DFT results

Crystal  Space group  Method  Theoretical band gap [eV]
Au$_{3}$Hg$_{2}$In$_{3}$Se$_{8}$  P$\bar{4}$, tetragonal  HSE  0.00